Calculated properties

At the r²SCAN level, K3Au3As2 in No. 166 shows a total magnetic moment per atom of 0.0 μB per atom.